thortveitite-type Mn2V2O7, (001) plane strained biaxially by -0.8%; DFT (PBEsol) (remark: doubtful: it relaxed to a cell whose proportions differ from the given one's by over 8%); lowest optical phonon at the zone centre (negative if imaginary) 91.84 cm⁻¹